First-principles data

Cs3K3H4F2 [C2] was studied in DFT (LDA) (remark: doubtful), where its effective mass of electrons equals 0.68 m_e.
Within HSE12s, Co3FeSi2 [C2/m] (at 10 GPa) is found to have a net spin moment of 1.17 Bohr magnetons per atom.